Relaxed structures from a DFT study of the reaction O-H* + VCl4 → O-VCl3* + HCl (first ligand exchange) on hydroxylated α-Al2O3(0001), with 15.3 bridging OH per nm²

They can include metastable forms and reference structures, such as a clean host or a free molecule. Learned potentials proposed many of the starting structures, and made any amorphous part.

A slab (Al49Cl4H21O84V, net moment 1 μB), relaxed in r2SCAN+rVV10 with the first 35 atoms held:
159
Lattice="12.5758 0 0 -6.2879 10.891 0 0 0 25" pbc="T T F"
Al 0.001 0 6
Al 8.085 1.556 6
Al 3.594 3.112 6
Al -0.897 4.668 6
Al 7.187 6.224 6
Al 2.696 7.78 6
Al -1.796 9.335 6
O 11.002 0.59 6.137
O 1.299 1.069 6.137
O 3.871 1.453 6.137
O 6.511 2.146 6.137
O 9.383 2.625 6.137
O -0.621 3.009 6.137
O 2.019 3.702 6.137
O 4.892 4.181 6.137
O 7.464 4.565 6.137
O -2.472 5.258 6.137
O 0.401 5.737 6.137
O 2.972 6.121 6.137
O 5.612 6.814 6.137
O -4.091 7.293 6.137
O -1.519 7.677 6.137
O 1.121 8.369 6.137
O 3.994 8.848 6.137
O 6.565 9.233 6.137
O -3.37 9.925 6.137
O -0.498 10.404 6.137
O 2.074 10.789 6.137
Al 5.391 1.038 7.002
Al 0.899 2.594 7.002
Al 8.984 4.149 7.002
Al 4.492 5.705 7.002
Al 0.001 7.261 7.002
Al -4.491 8.817 7.002
Al 3.594 10.373 7.002
Al 2.696 0.519 7.281
Al 10.78 2.075 7.282
Al 6.289 3.631 7.281
Al 1.798 5.187 7.282
Al -2.694 6.743 7.281
Al 5.391 8.298 7.281
Al 0.899 9.854 7.281
O 4.276 0.066 8.279
O 6.79 0.56 8.277
O 9.598 0.934 8.278
O -0.215 1.622 8.279
O 2.298 2.116 8.277
O 5.107 2.489 8.278
O 7.87 3.177 8.279
O 10.383 3.672 8.277
O 0.616 4.045 8.278
O 3.378 4.733 8.279
O 5.891 5.227 8.277
O 8.7 5.602 8.278
O -1.114 6.289 8.279
O 1.4 6.784 8.277
O 4.208 7.157 8.278
O 6.971 7.845 8.279
O -3.091 8.339 8.277
O -0.283 8.713 8.278
O 2.48 9.401 8.279
O 4.993 9.895 8.277
O -4.774 10.268 8.278
Al 0.002 0 9.153
Al 8.086 1.555 9.152
Al 3.595 3.111 9.153
Al -0.896 4.667 9.153
Al 7.188 6.223 9.152
Al 2.697 7.779 9.152
Al -1.795 9.335 9.153
Al 5.388 1.04 9.613
Al 0.897 2.595 9.614
Al 8.982 4.15 9.613
Al 4.489 5.706 9.614
Al -0.002 7.262 9.613
Al -4.493 8.818 9.614
Al 3.591 10.374 9.613
O 8.361 0.121 10.463
O 11.186 0.478 10.467
O 1.112 0.963 10.464
O 3.867 1.676 10.459
O 6.697 2.034 10.464
O 9.198 2.52 10.465
O -0.624 3.232 10.461
O 2.206 3.593 10.467
O 4.705 4.076 10.466
O 7.462 4.788 10.461
O -2.288 5.146 10.467
O 0.214 5.631 10.463
O 2.969 6.342 10.464
O 5.798 6.702 10.465
O 8.299 7.188 10.466
O -1.521 7.901 10.464
O 1.305 8.259 10.465
O 3.807 8.743 10.463
O 6.563 9.456 10.463
O -3.186 9.813 10.467
O -0.684 10.3 10.466
Al 2.696 0.518 11.388
Al 10.782 2.074 11.389
Al 6.292 3.629 11.387
Al 1.796 5.185 11.392
Al -2.692 6.742 11.39
Al 5.391 8.297 11.388
Al 0.9 9.853 11.389
Al 12.554 0.02 11.725
Al 8.064 1.577 11.723
Al 3.574 3.131 11.723
Al -0.918 4.688 11.724
Al 7.165 6.243 11.723
Al 2.672 7.799 11.723
Al -1.818 9.357 11.724
O 6.939 0.445 12.609
H 4.816 0.607 12.65
O 9.605 1.1 12.567
O -0.422 1.543 12.626
O 2.438 2.002 12.595
H 0.332 2.158 12.646
O 5.118 2.649 12.554
O 7.662 3.098 12.627
O -2.044 3.556 12.609
O 0.623 4.211 12.561
O 3.175 4.648 12.644
O 6.035 5.111 12.597
O 8.706 5.766 12.566
O -1.32 6.21 12.628
O 1.541 6.669 12.597
O 4.214 7.324 12.559
O 6.762 7.763 12.63
O -2.943 8.224 12.609
O -0.277 8.882 12.569
O 2.272 9.321 12.627
O 5.139 9.779 12.607
O -4.768 10.434 12.567
O -2.221 10.879 12.627
H 8.412 3.715 12.653
H 3.927 5.266 12.656
H -0.565 6.822 12.65
H 7.514 8.379 12.654
H 3.027 9.934 12.651
H 7.331 0.163 13.439
H 2.796 1.74 13.446
H -1.652 3.276 13.44
H 6.392 4.837 13.445
H -2.554 7.941 13.44
H 5.518 9.497 13.443
H 9.773 1.354 13.474
H 5.294 2.854 13.471
H 0.794 4.445 13.474
H 8.875 6.011 13.476
H 1.878 6.404 13.456
H 4.379 7.555 13.472
H -0.113 9.142 13.474
H -4.593 10.679 13.475
Cl 4.727 5.965 15.611
Cl 3.772 2.514 15.703
Cl 1.332 5.196 15.756
V 3.305 4.523 16.306
Cl 3.393 4.464 18.44

A slab (Al49Cl4H21O84V, net moment 1 μB), relaxed in r2SCAN+rVV10 with the first 35 atoms held:
159
Lattice="12.5758 0 0 -6.2879 10.891 0 0 0 25" pbc="T T F"
Al 0.001 0 6
Al 8.085 1.556 6
Al 3.594 3.112 6
Al -0.897 4.668 6
Al 7.187 6.224 6
Al 2.696 7.78 6
Al -1.796 9.335 6
O 11.002 0.59 6.137
O 1.299 1.069 6.137
O 3.871 1.453 6.137
O 6.511 2.146 6.137
O 9.383 2.625 6.137
O -0.621 3.009 6.137
O 2.019 3.702 6.137
O 4.892 4.181 6.137
O 7.464 4.565 6.137
O -2.472 5.258 6.137
O 0.401 5.737 6.137
O 2.972 6.121 6.137
O 5.612 6.814 6.137
O -4.091 7.293 6.137
O -1.519 7.677 6.137
O 1.121 8.369 6.137
O 3.994 8.848 6.137
O 6.565 9.233 6.137
O -3.37 9.925 6.137
O -0.498 10.404 6.137
O 2.074 10.789 6.137
Al 5.391 1.038 7.002
Al 0.899 2.594 7.002
Al 8.984 4.149 7.002
Al 4.492 5.705 7.002
Al 0.001 7.261 7.002
Al -4.491 8.817 7.002
Al 3.594 10.373 7.002
Al 2.696 0.519 7.281
Al 10.78 2.075 7.281
Al 6.289 3.631 7.281
Al 1.798 5.187 7.281
Al -2.694 6.743 7.281
Al 5.391 8.298 7.281
Al 0.899 9.854 7.281
O 4.276 0.065 8.279
O 6.79 0.56 8.277
O 9.598 0.933 8.278
O -0.216 1.622 8.279
O 2.298 2.116 8.277
O 5.107 2.49 8.278
O 7.87 3.177 8.279
O 10.383 3.672 8.277
O 0.616 4.045 8.278
O 3.378 4.734 8.28
O 5.891 5.227 8.277
O 8.7 5.601 8.278
O -1.114 6.289 8.28
O 1.4 6.783 8.277
O 4.208 7.157 8.278
O 6.971 7.845 8.28
O -3.092 8.339 8.277
O -0.283 8.713 8.278
O 2.479 9.401 8.279
O 4.993 9.895 8.277
O -4.775 10.268 8.278
Al 0.002 0 9.152
Al 8.087 1.555 9.152
Al 3.594 3.111 9.153
Al -0.896 4.667 9.153
Al 7.188 6.222 9.152
Al 2.696 7.779 9.151
Al -1.795 9.334 9.152
Al 5.388 1.039 9.612
Al 0.897 2.595 9.614
Al 8.982 4.15 9.613
Al 4.489 5.706 9.613
Al -0.002 7.262 9.613
Al -4.494 8.818 9.613
Al 3.591 10.374 9.613
O 8.361 0.121 10.463
O 11.186 0.478 10.467
O 1.112 0.963 10.463
O 3.867 1.676 10.459
O 6.698 2.034 10.464
O 9.198 2.521 10.466
O -0.623 3.232 10.461
O 2.206 3.593 10.467
O 4.704 4.076 10.467
O 7.462 4.788 10.461
O -2.288 5.146 10.468
O 0.214 5.632 10.464
O 2.97 6.342 10.465
O 5.797 6.702 10.466
O 8.299 7.188 10.466
O -1.521 7.901 10.463
O 1.305 8.258 10.466
O 3.807 8.744 10.463
O 6.563 9.456 10.463
O -3.186 9.813 10.467
O -0.684 10.301 10.466
Al 2.696 0.518 11.386
Al 10.782 2.074 11.389
Al 6.291 3.629 11.387
Al 1.796 5.185 11.394
Al -2.692 6.741 11.389
Al 5.39 8.297 11.388
Al 0.9 9.854 11.388
Al 12.554 0.02 11.724
Al 8.064 1.577 11.723
Al 3.574 3.13 11.724
Al -0.918 4.688 11.724
Al 7.165 6.244 11.723
Al 2.672 7.799 11.722
Al -1.819 9.357 11.723
O 6.939 0.445 12.609
H 4.817 0.606 12.648
O 9.605 1.1 12.567
O -0.421 1.542 12.627
O 2.439 2.001 12.596
H 0.332 2.157 12.647
O 5.119 2.649 12.554
O 7.661 3.098 12.627
O -2.043 3.556 12.61
O 0.623 4.211 12.562
O 3.175 4.648 12.647
O 6.035 5.111 12.598
O 8.706 5.767 12.567
O -1.32 6.21 12.628
O 1.544 6.669 12.599
H -0.566 6.824 12.649
O 4.214 7.326 12.56
O 6.762 7.763 12.629
O -2.943 8.224 12.61
O -0.278 8.882 12.568
O 2.272 9.321 12.627
O 5.14 9.779 12.608
O -4.768 10.434 12.566
O -2.221 10.879 12.627
H 8.412 3.715 12.653
H 3.928 5.265 12.655
H 7.515 8.379 12.653
H 3.026 9.935 12.65
H 7.331 0.162 13.439
H 2.804 1.73 13.441
H -1.65 3.276 13.44
H 6.393 4.838 13.445
H -2.551 7.94 13.439
H 5.525 9.496 13.441
H 9.774 1.354 13.474
H 5.297 2.852 13.471
H 0.789 4.451 13.475
H 8.875 6.015 13.475
H 1.884 6.405 13.457
H 4.372 7.572 13.471
H -0.112 9.144 13.473
H -4.595 10.682 13.474
Cl 4.701 5.966 15.581
Cl 3.773 2.498 15.69
Cl 1.31 5.141 15.757
V 3.302 4.508 16.281
Cl 3.406 4.47 18.414

A slab (Al49Cl4H21O84V, net moment 1 μB), relaxed in r2SCAN+rVV10 with the first 35 atoms held:
159
Lattice="12.5758 0 0 -6.2879 10.891 0 0 0 25" pbc="T T F"
Al 0.001 0 6
Al 8.085 1.556 6
Al 3.594 3.112 6
Al -0.897 4.668 6
Al 7.187 6.224 6
Al 2.696 7.78 6
Al -1.796 9.335 6
O 11.002 0.59 6.137
O 1.299 1.069 6.137
O 3.871 1.453 6.137
O 6.511 2.146 6.137
O 9.383 2.625 6.137
O -0.621 3.009 6.137
O 2.019 3.702 6.137
O 4.892 4.181 6.137
O 7.464 4.565 6.137
O -2.472 5.258 6.137
O 0.401 5.737 6.137
O 2.972 6.121 6.137
O 5.612 6.814 6.137
O -4.091 7.293 6.137
O -1.519 7.677 6.137
O 1.121 8.369 6.137
O 3.994 8.848 6.137
O 6.565 9.233 6.137
O -3.37 9.925 6.137
O -0.498 10.404 6.137
O 2.074 10.789 6.137
Al 5.391 1.038 7.002
Al 0.899 2.594 7.002
Al 8.984 4.149 7.002
Al 4.492 5.705 7.002
Al 0.001 7.261 7.002
Al -4.491 8.817 7.002
Al 3.594 10.373 7.002
Al 2.695 0.519 7.284
Al 10.78 2.073 7.282
Al 6.29 3.628 7.28
Al 1.797 5.186 7.28
Al -2.694 6.744 7.277
Al 5.39 8.302 7.281
Al 0.9 9.855 7.279
O 4.277 0.068 8.281
O 6.79 0.555 8.271
O 9.601 0.931 8.277
O -0.214 1.622 8.278
O 2.296 2.124 8.292
O 5.108 2.497 8.287
O 7.867 3.177 8.285
O 10.377 3.669 8.272
O 0.621 4.045 8.287
O 3.382 4.728 8.287
O 5.887 5.221 8.286
O 8.693 5.597 8.278
O -1.122 6.29 8.265
O 1.402 6.781 8.273
O 4.207 7.151 8.283
O 6.97 7.845 8.277
O -3.091 8.341 8.274
O -0.283 8.713 8.274
O 2.482 9.4 8.277
O 4.995 9.893 8.279
O -4.773 10.27 8.276
Al -0.911 4.667 9.14
Al 7.186 6.227 9.136
Al 2.692 7.784 9.15
Al 0.004 0.003 9.158
Al 8.092 1.542 9.153
Al 3.599 3.108 9.165
Al -1.796 9.336 9.157
Al 5.387 1.021 9.613
Al 0.896 2.591 9.626
Al 8.975 4.141 9.615
Al 4.491 5.711 9.606
Al -0.008 7.283 9.594
Al -4.482 8.828 9.608
Al 3.599 10.367 9.62
O 6.703 2.018 10.441
O 0.17 5.643 10.413
O 8.324 7.184 10.445
O 8.369 0.112 10.466
O 11.189 0.473 10.469
O 1.117 0.962 10.463
O 3.868 1.685 10.459
O 9.197 2.515 10.467
O -0.631 3.231 10.451
O 2.231 3.629 10.517
O 4.688 4.107 10.527
O 7.443 4.794 10.481
O -2.301 5.139 10.462
O 2.968 6.306 10.467
O 5.812 6.703 10.467
O -1.516 7.902 10.454
O 1.322 8.242 10.456
O 3.821 8.72 10.461
O 6.575 9.46 10.457
O -3.177 9.814 10.463
O -0.668 10.287 10.463
Al 6.292 3.582 11.334
Al 1.687 5.219 11.288
Al 2.701 0.504 11.415
Al 10.782 2.066 11.405
Al -2.666 6.741 11.392
Al 5.418 8.316 11.387
Al 0.928 9.834 11.404
Al 12.561 0.022 11.739
Al 8.067 1.579 11.736
Al -0.937 4.667 11.721
Al 7.24 6.29 11.686
Al 2.717 7.758 11.727
Al -1.795 9.352 11.729
Al 3.587 3.091 11.766
O 5.161 2.659 12.521
O 0.641 4.224 12.501
O 1.63 6.585 12.544
O 4.29 7.254 12.532
O 6.948 0.435 12.598
O 9.6 1.112 12.578
O -0.425 1.542 12.62
O 2.431 1.978 12.562
O 7.629 3.145 12.578
O -2.049 3.553 12.609
H 8.385 3.753 12.639
O 5.959 5.256 12.645
H 5.13 5.842 12.609
O 8.708 5.756 12.566
O -1.314 6.199 12.603
H -0.583 6.836 12.648
O 6.8 7.781 12.592
O -2.934 8.217 12.587
O -0.253 8.852 12.563
O 2.298 9.272 12.62
O 5.131 9.769 12.593
O -4.768 10.426 12.578
O -2.212 10.86 12.616
H 4.811 0.598 12.687
H 0.324 2.16 12.664
H 7.53 8.42 12.656
H 3.048 9.887 12.68
O 3.309 4.441 13.154
H 0.75 4.452 13.44
H 7.247 0.212 13.483
H 9.782 1.314 13.495
H 2.591 1.852 13.51
H 5.374 2.787 13.457
H -1.707 3.313 13.475
H 8.858 5.967 13.488
H 1.591 6.425 13.496
H 4.316 7.408 13.492
H -2.625 7.977 13.464
H -0.081 9.06 13.483
H 5.43 9.501 13.466
H -4.589 10.67 13.488
H 6.055 4.942 13.59
V 3.354 4.543 14.818
Cl 5.597 3.985 15.285
Cl 1.183 5.19 15.345
Cl 3.952 6.665 15.48
Cl 2.835 2.476 15.611

A slab (Al49Cl4H21O84V, net moment 1 μB), relaxed in r2SCAN+rVV10 with the first 35 atoms held:
159
Lattice="12.5758 0 0 -6.2879 10.891 0 0 0 25" pbc="T T F"
Al 0.001 0 6
Al 8.085 1.556 6
Al 3.594 3.112 6
Al -0.897 4.668 6
Al 7.187 6.224 6
Al 2.696 7.78 6
Al -1.796 9.335 6
O 11.002 0.59 6.137
O 1.299 1.069 6.137
O 3.871 1.453 6.137
O 6.511 2.146 6.137
O 9.383 2.625 6.137
O -0.621 3.009 6.137
O 2.019 3.702 6.137
O 4.892 4.181 6.137
O 7.464 4.565 6.137
O -2.472 5.258 6.137
O 0.401 5.737 6.137
O 2.972 6.121 6.137
O 5.612 6.814 6.137
O -4.091 7.293 6.137
O -1.519 7.677 6.137
O 1.121 8.369 6.137
O 3.994 8.848 6.137
O 6.565 9.233 6.137
O -3.37 9.925 6.137
O -0.498 10.404 6.137
O 2.074 10.788 6.137
Al 5.39 1.038 7.002
Al 0.899 2.594 7.002
Al 8.984 4.149 7.002
Al 4.492 5.705 7.002
Al 0.001 7.261 7.002
Al -4.49 8.817 7.002
Al 3.594 10.373 7.002
Al 2.695 0.519 7.281
Al 10.78 2.075 7.281
Al 6.289 3.631 7.281
Al 1.797 5.187 7.281
Al -2.694 6.743 7.281
Al 5.39 8.299 7.281
Al 0.899 9.854 7.281
O 4.276 0.066 8.28
O 6.789 0.559 8.277
O 9.598 0.933 8.279
O -0.216 1.622 8.28
O 2.297 2.116 8.278
O 5.107 2.489 8.278
O 7.869 3.177 8.28
O 10.382 3.671 8.278
O 0.616 4.045 8.279
O 3.377 4.733 8.28
O 5.89 5.227 8.277
O 8.699 5.601 8.278
O -1.114 6.289 8.279
O 1.399 6.783 8.278
O 4.207 7.156 8.279
O 6.971 7.845 8.28
O -3.092 8.339 8.278
O -0.283 8.712 8.278
O 2.479 9.401 8.279
O 4.993 9.895 8.278
O -4.774 10.269 8.279
Al 0.002 -0.001 9.153
Al 8.086 1.555 9.152
Al 3.595 3.111 9.152
Al -0.897 4.667 9.151
Al 7.187 6.222 9.152
Al 2.696 7.779 9.152
Al -1.795 9.334 9.152
Al 5.389 1.038 9.612
Al 0.896 2.595 9.614
Al 8.98 4.15 9.613
Al 4.489 5.707 9.613
Al -0.002 7.262 9.613
Al -4.494 8.817 9.612
Al 3.591 10.373 9.613
O 8.361 0.121 10.464
O 11.186 0.478 10.469
O 1.112 0.965 10.466
O 3.867 1.676 10.459
O 6.696 2.034 10.465
O 9.197 2.52 10.466
O -0.624 3.232 10.463
O 2.203 3.591 10.473
O 4.703 4.077 10.466
O 7.461 4.788 10.462
O -2.289 5.146 10.467
O 0.213 5.631 10.463
O 2.97 6.341 10.464
O 5.797 6.703 10.464
O 8.299 7.187 10.466
O -1.522 7.9 10.463
O 1.306 8.259 10.465
O 3.807 8.742 10.465
O 6.564 9.456 10.463
O -3.186 9.812 10.467
O -0.684 10.299 10.466
Al 2.697 0.516 11.384
Al 10.78 2.074 11.389
Al 6.289 3.628 11.389
Al 1.795 5.186 11.393
Al -2.694 6.741 11.389
Al 5.392 8.297 11.388
Al 0.901 9.853 11.388
Al 12.554 0.02 11.725
Al 8.063 1.577 11.724
Al 3.574 3.131 11.723
Al -0.922 4.688 11.72
Al 7.164 6.243 11.723
Al 2.674 7.799 11.722
Al -1.818 9.355 11.723
O 6.938 0.443 12.608
H 4.821 0.603 12.647
O 9.604 1.1 12.569
O -0.421 1.543 12.63
O 2.451 1.996 12.606
O 5.115 2.648 12.556
O 7.66 3.098 12.628
O -2.044 3.555 12.61
O 0.619 4.215 12.567
O 3.175 4.649 12.649
O 6.031 5.114 12.598
O 8.705 5.766 12.567
O -1.321 6.209 12.627
O 1.54 6.668 12.595
H -0.567 6.824 12.646
O 4.216 7.321 12.559
O 6.763 7.764 12.628
O -2.944 8.223 12.609
O -0.277 8.879 12.567
O 2.271 9.318 12.629
O 5.14 9.779 12.608
O -4.767 10.435 12.567
O -2.219 10.878 12.626
H 0.331 2.159 12.651
H 8.409 3.716 12.654
H 3.927 5.268 12.652
H 7.516 8.378 12.653
H 3.025 9.931 12.654
H 7.325 0.164 13.441
H 2.848 1.705 13.431
H -1.651 3.275 13.44
H 6.383 4.838 13.447
H -2.554 7.939 13.439
H 5.524 9.492 13.44
H 9.77 1.357 13.475
H 5.284 2.888 13.468
H 0.77 4.479 13.474
H 8.871 6.014 13.476
H 1.898 6.42 13.451
H 4.385 7.546 13.474
H -0.108 9.132 13.474
H -4.599 10.691 13.474
Cl 1.712 3.184 15.557
Cl 5.232 3.877 15.734
Cl 2.969 6.563 15.686
V 3.242 4.507 16.247
Cl 3.101 4.433 18.378

A slab (Al49H21O84), relaxed in r2SCAN+rVV10 with the first 35 atoms held:
154
Lattice="12.5758 0 0 -6.2879 10.891 0 0 0 25" pbc="T T F"
Al 0.001 0 6
Al 8.085 1.556 6
Al 3.594 3.112 6
Al -0.897 4.668 6
Al 7.187 6.224 6
Al 2.696 7.78 6
Al -1.796 9.335 6
O 11.002 0.59 6.137
O 1.299 1.069 6.137
O 3.871 1.453 6.137
O 6.511 2.146 6.137
O 9.383 2.625 6.137
O -0.621 3.009 6.137
O 2.019 3.702 6.137
O 4.892 4.181 6.137
O 7.464 4.565 6.137
O -2.472 5.258 6.137
O 0.401 5.737 6.137
O 2.972 6.121 6.137
O 5.612 6.814 6.137
O -4.091 7.293 6.137
O -1.519 7.677 6.137
O 1.121 8.369 6.137
O 3.994 8.848 6.137
O 6.565 9.233 6.137
O -3.37 9.925 6.137
O -0.498 10.404 6.137
O 2.074 10.788 6.137
Al 5.39 1.038 7.002
Al 0.899 2.594 7.002
Al 8.984 4.149 7.002
Al 4.492 5.705 7.002
Al 0.001 7.261 7.002
Al -4.49 8.817 7.002
Al 3.594 10.373 7.002
Al 2.697 0.519 7.281
Al 10.78 2.074 7.282
Al 6.289 3.63 7.282
Al 1.794 5.187 7.282
Al -2.693 6.743 7.277
Al 5.39 8.298 7.28
Al 0.898 9.854 7.282
O 4.273 0.071 8.28
O 6.789 0.562 8.276
O 9.602 0.931 8.28
O -0.215 1.619 8.282
O 2.295 2.119 8.286
O 5.104 2.495 8.282
O 7.869 3.176 8.282
O 10.381 3.666 8.276
O 0.613 4.038 8.277
O 3.374 4.734 8.285
O 5.887 5.226 8.282
O 8.698 5.599 8.275
O -1.121 6.288 8.267
O 1.4 6.78 8.277
O 4.207 7.155 8.283
O 6.97 7.841 8.284
O -3.091 8.34 8.279
O -0.289 8.713 8.269
O 2.489 9.4 8.28
O 4.996 9.889 8.284
O -4.77 10.269 8.276
Al 0.009 0.003 9.146
Al -0.902 4.668 9.14
Al 7.192 6.217 9.146
Al 8.087 1.551 9.156
Al 3.589 3.113 9.156
Al 2.694 7.779 9.159
Al -1.789 9.341 9.159
Al 5.386 1.046 9.614
Al 0.9 2.6 9.625
Al 8.976 4.14 9.61
Al 4.475 5.703 9.606
Al -0.009 7.259 9.602
Al -4.467 8.813 9.605
Al 3.589 10.362 9.615
O 0.177 5.608 10.421
O 1.294 8.291 10.418
O 6.585 9.459 10.447
O 8.363 0.126 10.458
O 11.191 0.458 10.475
O 1.117 0.963 10.476
O 3.863 1.69 10.464
O 6.693 2.042 10.468
O 9.196 2.514 10.469
O -0.628 3.207 10.474
O 2.188 3.612 10.502
O 4.691 4.089 10.483
O 7.458 4.79 10.462
O -2.302 5.131 10.461
O 2.97 6.345 10.479
O 5.783 6.696 10.48
O 8.303 7.185 10.47
O -1.519 7.891 10.454
O 3.811 8.718 10.491
O -3.177 9.805 10.472
O -0.689 10.307 10.457
Al 5.426 8.314 11.295
Al 2.711 0.509 11.386
Al 10.773 2.047 11.395
Al 6.286 3.634 11.393
Al 1.722 5.253 11.422
Al -2.663 6.734 11.393
Al 0.896 9.883 11.389
Al 12.557 0.009 11.725
Al 8.063 1.578 11.736
Al 3.564 3.147 11.72
Al -0.947 4.633 11.702
Al 7.194 6.237 11.719
Al 2.523 7.754 11.739
Al -1.774 9.333 11.743
O 6.921 0.464 12.583
H 4.846 0.574 12.648
O 9.604 1.073 12.561
O -0.433 1.507 12.648
O 2.466 2.004 12.639
O 5.107 2.675 12.569
O 7.663 3.105 12.631
O 10.51 3.517 12.607
O 0.586 4.238 12.641
O 3.221 4.718 12.629
O 6.066 5.126 12.622
O 8.728 5.77 12.573
O -1.295 6.161 12.615
H -0.398 6.569 12.623
O 1.423 6.668 12.561
O 6.736 7.754 12.607
O -2.899 8.202 12.625
O -0.227 8.974 12.606
O 2.304 9.314 12.604
O 5.135 9.704 12.587
H 3.063 9.918 12.594
O -4.769 10.421 12.572
O -2.212 10.872 12.612
H 0.317 2.122 12.714
H 8.423 3.711 12.653
H 4.079 6.148 12.68
O 4.151 7.165 12.666
H 7.476 8.385 12.655
H 0.201 8.12 12.798
H 7.16 0.084 13.431
H 2.909 1.666 13.423
H -1.664 3.263 13.442
H 6.481 4.82 13.432
H 0.612 4.851 13.386
H -2.466 7.934 13.441
H 5.561 9.422 13.401
H 9.771 1.299 13.475
H 5.304 2.902 13.476
H 2.771 4.626 13.472
H 8.899 6.036 13.476
H -4.595 10.677 13.477
H 4.27 7.467 13.573

A slab (Al49Cl3H20O84V, net moment 1 μB), relaxed in r2SCAN+rVV10 with the first 35 atoms held:
157
Lattice="12.5758 0 0 -6.2879 10.891 0 0 0 25" pbc="T T F"
Al 0.001 0 6
Al 8.085 1.556 6
Al 3.594 3.112 6
Al -0.897 4.668 6
Al 7.187 6.224 6
Al 2.696 7.78 6
Al -1.796 9.335 6
O 11.002 0.59 6.137
O 1.299 1.069 6.137
O 3.871 1.453 6.137
O 6.511 2.146 6.137
O 9.383 2.625 6.137
O -0.621 3.009 6.137
O 2.019 3.702 6.137
O 4.892 4.181 6.137
O 7.464 4.565 6.137
O -2.472 5.258 6.137
O 0.401 5.737 6.137
O 2.972 6.121 6.137
O 5.612 6.814 6.137
O -4.091 7.293 6.137
O -1.519 7.677 6.137
O 1.121 8.369 6.137
O 3.994 8.848 6.137
O 6.565 9.233 6.137
O -3.37 9.925 6.137
O -0.498 10.404 6.137
O 2.074 10.789 6.137
Al 5.391 1.038 7.002
Al 0.899 2.594 7.002
Al 8.984 4.149 7.002
Al 4.492 5.705 7.002
Al 0.001 7.261 7.002
Al -4.491 8.817 7.002
Al 3.594 10.373 7.002
Al 2.695 0.516 7.282
Al 10.778 2.073 7.282
Al 6.292 3.629 7.281
Al 1.796 5.189 7.276
Al -2.695 6.744 7.281
Al 5.392 8.299 7.28
Al 0.898 9.856 7.282
O 4.274 0.07 8.286
O 6.787 0.56 8.281
O 9.597 0.933 8.281
O -0.216 1.623 8.285
O 2.296 2.116 8.281
O 5.106 2.489 8.282
O 7.871 3.173 8.283
O 10.387 3.664 8.28
O 0.613 4.045 8.283
O 3.378 4.731 8.279
O 5.892 5.222 8.276
O 8.702 5.596 8.277
O -1.114 6.291 8.277
O 1.4 6.786 8.276
O 4.21 7.155 8.272
O 6.973 7.843 8.275
O -3.092 8.341 8.274
O -0.284 8.716 8.281
O 2.475 9.403 8.278
O 4.991 9.895 8.275
O -4.777 10.27 8.278
Al 3.599 3.108 9.14
Al -0.905 4.669 9.146
Al 2.7 7.788 9.144
Al 8.086 1.552 9.161
Al 7.195 6.221 9.152
Al -1.801 9.337 9.16
Al 6.286 10.886 9.154
Al 5.389 1.035 9.622
Al 0.89 2.58 9.604
Al 8.981 4.141 9.619
Al 4.511 5.708 9.596
Al -0.011 7.283 9.606
Al -4.493 8.815 9.612
Al 3.588 10.376 9.618
O 2.974 6.347 10.431
O 5.81 6.697 10.445
O 3.806 8.738 10.45
O 8.357 0.12 10.469
O 11.185 0.477 10.47
O 1.105 0.96 10.47
O 3.855 1.684 10.472
O 6.691 2.035 10.476
O 9.206 2.518 10.479
O -0.595 3.234 10.499
O 2.199 3.602 10.46
O 4.696 4.079 10.475
O 7.461 4.781 10.464
O -2.278 5.135 10.456
O 0.217 5.644 10.453
O 8.304 7.181 10.457
O -1.529 7.907 10.453
O 1.307 8.246 10.479
O 6.559 9.448 10.458
O -3.191 9.815 10.467
O -0.686 10.297 10.477
Al 1.81 5.219 11.247
Al 2.681 0.511 11.394
Al 10.791 2.068 11.42
Al 6.295 3.625 11.411
Al -2.695 6.742 11.381
Al 5.397 8.277 11.39
Al 0.9 9.851 11.41
Al 8.067 1.572 11.739
Al 3.584 3.13 11.707
Al -0.91 4.695 11.724
Al 7.172 6.235 11.724
Al 2.694 7.808 11.726
Al -1.821 9.363 11.741
Al 6.244 10.861 11.726
O 4.237 7.3 12.492
O 4.04 0.007 12.618
O 6.928 0.443 12.605
O 9.608 1.108 12.58
O 2.353 2.079 12.572
O 5.087 2.665 12.585
O 7.654 3.094 12.632
O -1.986 3.555 12.627
O 0.696 4.377 12.65
O 3.19 4.702 12.62
O 6.017 5.118 12.587
H 3.969 5.3 12.603
O 8.712 5.752 12.555
O -1.331 6.216 12.571
O 6.773 7.755 12.611
O -2.951 8.225 12.604
H 7.531 8.361 12.65
O -0.276 8.86 12.566
O 2.263 9.305 12.625
O 5.112 9.745 12.589
O -4.773 10.45 12.563
H 4.788 0.624 12.673
O -0.442 1.47 12.662
H 0.412 1.908 12.747
H 8.388 3.729 12.67
O 1.636 6.607 12.669
H -0.636 6.881 12.683
H 3.023 9.909 12.689
H 1.038 3.478 12.782
H 7.239 0.181 13.475
H 9.776 1.317 13.499
H 2.576 1.951 13.503
H 5.23 2.88 13.507
H -1.659 3.342 13.505
H 6.289 4.907 13.483
H 8.903 5.956 13.47
H 4.343 7.329 13.45
H -2.614 7.959 13.464
H -0.068 8.952 13.498
H 5.397 9.466 13.462
H -4.578 10.596 13.488
V 1.792 5.578 14.08
Cl 1.972 3.582 15.206
Cl 0.131 6.385 15.328
Cl 3.384 6.599 15.297
